With r2SCAN+rVV10, we obtain for Si₀.₅Ge₀.₅(100) with OH on each dimer's Si and H on its Ge, on alternate sides of the row, with adsorbed CHF₃ (non-dissociative adsorption, θ = 0.82 nm⁻²) (remark: one random arrangement of the alloy) a deformation energy of the surface of 0.02 eV, a deformation energy of the adsorbate of 0.01 eV, an interaction energy of the deformed adsorbate and surface of -0.40 eV, a nonlocal dispersion term of the adsorption energy of -0.17 eV, a zero-point energy change on adsorption of 0.02 eV and a highest harmonic wavenumber of the adsorbate of 3159 cm-1.
Calculations on Ca-doped wurtzite ZnS with Ca on 8.33% of cation sites (zero stress, single Zn₄₄Ca₄S₄₈ SQS, monodomain state) with LDA (remark: not checked against measurements) yield a piezoelectric constant e33 of 0.62 C/m², a piezoelectric constant e31 of -0.21 C/m², a piezoelectric constant e15 of -0.13 C/m² and a piezoelectric constant e31,f of a clamped film of -0.50 C/m².
Calculations on a Zn atom (bonded to 4 O; 2.22 Å from the defect) at an O vacancy (charge +2; the missing O was bonded to 2 In and 2 Zn; nearest metals Zn at 2.1 Å, Zn at 2.2 Å, In at 2.3 Å, In at 2.8 Å and In at 3.3 Å) in amorphous ternary oxide containing indium and zinc in a mole ratio of 1 to 1 with HSE06 on r2SCAN geometries (remark: such values missed their lab check; a learned potential made the glass; the sign means little, as η is near 1) yield a quadrupole coupling C_Q of ⁶⁷Zn of -29.1 MHz.
With r2SCAN+rVV10, we obtain for the W/o-Hf₀.₅Zr₀.₅O₂/W stack in short circuit ((001)-oriented Pca2_1 film, (110)-oriented metal) (8 cation layers thick, ordered cation sublattice, bcc W matched to the film's in-plane cell, single-domain model with abrupt interfaces, polarization taken relative to cubic fluorite, Nb-substituted first electrode plane at the top interface, polarization pointing away from that interface) (remark: not checked against measurements) an out-of-plane polarization in the film's middle as a share of the bulk's of 114 %.
Calculations on CH₃CHC* → CH₂CHC* + H* on the Mo/Si-terminated (110) surface of tetragonal MoSi₂ with optB88-vdW//rev-vdW-DF2 (remark: not checked against measurements) yield a reaction energy (each species adsorbed separately) of 0.18 eV.
Calculations on SiMe2(NMe2)2 adsorbed on fluorinated anatase TiO2(101), with 5.2 terminal F and 5.2 bridging F per nm² (non-dissociative adsorption, θ = 0.86 nm⁻²) with HSE06-D3//r2SCAN+rVV10 (remark: not checked against measurements; the program warned about an electronic state; the gap nearly closes, so it's sensitive to the cell and method) yield an adsorption energy (negative if bound) of -0.71 eV.
With r2SCAN on r2SCAN+rVV10 geometries, we obtain for intact adsorbed SiF2 on bare NiSi (010) substrate (Pnma axes, b < a, c) (coverage = 0.89/nm2) (remark: the thin slab distorts; the surface is metastable, as it has a lower form; at best metastable, as a reacted form is lower) a work function with the adsorbate of 5.15 eV.
With HSE06, we obtain for an N dangling bond bonded to two Si, close to the interface of Si₃N₄ on polar GaN faces (2.4 Å into the amorphous Si3N4 from interface 2, the N face, (000-1), of GaN against Si3N4, total charge +1, reaction: N-H + H on an anion → bare N + H2) (remark: one path at one site in one model; HSE06 and r2SCAN have different tops; not checked against measurements) an energy of the transition state relative to the neutral dangling bond alone, H2 in the gas and a hole at the valence edge of GaN of -0.42 eV.
With r2SCAN+rVV10, we obtain for the reaction O-H* + Si2H6 → O-SiH3* + SiH4 (first ligand exchange) on hydroxylated monoclinic HfO2(-111), with 2.3 terminal OH and 2.3 bridging OH per nm² (1.31 nm² cell) (remark: this method missed its lab check on barriers) an activation barrier (from the adsorbed state) of 0.75 eV, a transition-state energy (relative to the separated reactants) of 0.01 eV, a reverse barrier (from the adsorbed products) of 1.67 eV and an overall barrier (largest rise from any state to a later one, desorption included) of 0.75 eV.
With r2SCAN on r2SCAN+rVV10 geometries, we obtain for Y dopant on the Zn sublattice at the (21-30)-plane 180° domain wall in wurtzite ZnO (IDB*-type boundary kinked every 2½ cells, advancing by displacement of its kinks, defect in the +1 charge state, 89 Å² of wall per defect) (remark: not checked against measurements; uncorrected for its images' field, which can attract the wall) a binding energy to the wall (positive if they attract) of 0.135 eV and a size of its energy difference between the two domains of 0.000 eV.
With PBE0-D3(BJ) on r2SCAN+rVV10 geometries, we obtain for the reaction Se-Se + CH3OH → Se-OCH3 + H-Se of one molecule with one Se-Se bond in a-GeSe₂ (at one 2.36 Å bond picked for a low transition state, with the attacked Se bonded to 1 Ge and 1 Se, and the leaving Se to 1 Se and 1 Ge at an angle of 101° to the bond) (remark: a learned potential made the glass; a higher saddle may lie on the way) a calculated gap of the cell at Γ (at the transition state) of 2.30 eV.
With r2SCAN+rVV10, we obtain for a bilayer heterojunction with a SnSe₂ top layer and a polar CuBiP₂Se₆ bottom layer (√3 × √3 R30° on 1 × 1, polar layer strained to fit, switching from the away-from-SnSe₂ to the toward-SnSe₂ dipole state) (remark: not checked against measurements) a change in energy of -0.67 meV/Å², a change in the electrostatic potential step (vacuum above minus below) of 0.532 V, a change in the valence band offset (SnSe2's edge minus the polar layer's) of -0.240 eV and a change in the mean electrostatic potential at SnSe2's atoms relative to the polar layer's of 0.254 V.
With r2SCAN+rVV10//rev-vdW-DF2, we obtain for the reaction 2 Cu(hfac)(cod)(g) → Cu(s) + Cu(hfac)2(g) + 2 cod(g) (cod: 1,5-cyclooctadiene, hfac: hexafluoroacetylacetonate) (remark: this method missed its lab check, putting depositions too far uphill) an electronic reaction energy of 0.88 eV, a reaction free energy with each gas at 1 bar (200 °C) of 0.06 eV, a reaction free energy with each gas at 1 bar (300 °C) of -0.10 eV and a reaction free energy with each gas at 1 bar (400 °C) of -0.26 eV.
Calculations on substitutional As on the Si site near the Si₃N₄ surface covered with SiO₂ (1.1 Å into the amorphous SiO2 from interface 2, at a site bonded to 1 N + 3 O, Fermi level at the VBM of amorphous Si3N4, against grey As and Si) with HSE06 (remark: one site in one model; not checked against measurements) yield a formation energy (charge +1) of 4.53 eV, a formation energy (charge 0) of 5.47 eV and a formation energy (charge -1) of 6.63 eV.
With r²SCAN, we obtain for an O vacancy with extra S near the As-terminated In₀.₅Ga₀.₅As(001)/Al₂O₃ interface (1.0 Å from the upper As-terminated (001) face of In₀.₅Ga₀.₅As, interface 1, into amorphous Al₂O₃) (remark: one site in one model; includes a wider rearrangement of the stack; not checked against measurements) a passivation reaction energy (negative if exothermic) exchanging atoms with orthorhombic S8 (Fermi level at mid-gap of In0.5Ga0.5As) of -1.31 eV and a passivation reaction energy (negative if exothermic) from H2S, releasing H2 (Fermi level at mid-gap of In0.5Ga0.5As) of -1.03 eV.
With HSE06 at r2SCAN's lattice, we obtain for Mg on In's site next to N on O's site in bixbyite In2O3 (Ia-3) (charge +2, C1 symmetry) a bond length N-O (at the defect) of 1.245 Å and a mean distance from Mg to 3 O neighbours (for the defect's Mg) of 2.017 Å.
Calculations on CH₂CHCH(CH₂)O(a) → CH₂CHCHCH₂(a) + O(a) on the Rh(100) facet with harmonic transition-state theory on RPBE//rev-vdW-DF2 yield a log10 of the forward rate constant in s⁻¹ (200 °C) of 7.0, a log10 of the forward rate constant in s⁻¹ (300 °C) of 8.2, a log10 of the forward rate constant in s⁻¹ (400 °C) of 9.0 and a log10 of the backward rate constant in s⁻¹ (300 °C, per site at unit coverages) of -0.5.
Calculations on *HCOOH → *COOH + *H on C₆H₆*-precovered Mo(110), 1.7 C₆H₆* nm⁻² (surface cell area 1.75 nm²) with RPBE//rev-vdW-DF2 (remark: the barrier may be too high, as the path starts above the reactants' lowest state; any barrier to entering the layer is left out) yield an energy of the transition state relative to the gas-phase reactant of -0.36 eV.
With r2SCAN+rVV10, we obtain for initially bare Nb(110), after adsorbing 9.8 Br per nm² (0.92 nm² cell) (remark: this method missed its lab check on level shifts) a work function of 4.04 eV and a change in work function from the unmodified surface of -0.66 eV.
With PBEsol ΔSCF on r2SCAN geometries, we obtain for the Al-F pair (Al_Y–F_O) in cubic yttrium(III) oxide (No. 206) (charge -1, on the Y site with 6 O at 2.25 to 2.33 Å, atom: F with 3 Y at 2.26 to 2.38 Å and 2 O at 2.82 to 2.83 Å, part of the defect) (remark: such values missed their lab check, which had only other elements) a core-level F 1s binding-energy shift (relative to F on O's site at charge +1) of -1.11 eV.
With RPBE at r2SCAN's lattice, we obtain for Be incorporated on the Al sublattice (Be_Al) in corundum (aluminium oxide) (charge -1, C3 symmetry, atom: the defect's Be, with 3 O as neighbours) a single-atom (Einstein) wavenumber (stiffest axis, with all other atoms held) of 675 cm-1.
With LAK ΔSCF on r2SCAN geometries, we obtain for an In atom (neighbours O at 2.19, 2.20, 2.20, 2.29 and 2.63 Å; H at 1.76 Å; nearest metal Zn at 3.03 Å; 1.76 Å from the defect) at an O vacancy holding two H (charge 0; as two H on metals; the missing O was bonded to 2 In and 2 Zn; nearest metals In at 2.0 Å, Zn at 2.0 Å, Zn at 2.2 Å, In at 2.7 Å and Ga at 3.3 Å) in amorphous InGaZnO₄ generated with a cooling rate of 3 K/ps (remark: not checked against measurements; a learned potential made the glass) a core-level In 3d binding-energy shift (relative to its element's mean in the defect-free film) of 0.52 eV.
Calculations on the aqueous reaction Si(NH₂)F₂-N(SiH₃)₂ + HF + H₃PO₄ (Si–N cleavage, silicon nitride cluster model) (1 M pre-complexed etchant, +3 explicit H2O, associative route) with r2SCAN-D4/SMD//B3LYP-D4 (remark: this method missed its lab check; another of the molecules may react from a side branch more easily; rough, as its top isn't a saddle; ωB97M-V's Si-N barriers are far below those from measured etch rates) yield a Gibbs energy barrier at 25 °C (largest rise from the reactants or any minimum reached first) of 27.2 kJ/mol and a log10 of the Eyring rate per bond in s⁻¹ (25 °C, 1 mol/L of preassociated etchant) of 8.0.
With PBEsol, we obtain for Nb_2 cluster on 1L-MoTe₂ (best structure from the search, no reaction with the substrate) (remark: the same calculation in r2SCAN+rVV10 missed its lab check; rests on an intact structure that is metastable against reacting with the surface; the program warned about an electronic state; a cluster changed between flat and heaped in this method; the heaped form may be barely stable, or a saddle; the flat form isn't level) a binding energy per atom against free atoms (positive if bound) of 3.80 eV.